PBEsol, with HSE06's band energies gives delafossite AgAlO2 in #166 (carriers: electrons) a percentage of n-type resistivity due to acoustic-phonon scattering, rounded to the nearest 5% of 15 % and a m*_DOS (electrons, HSE06 bands) of 0.64 m_0.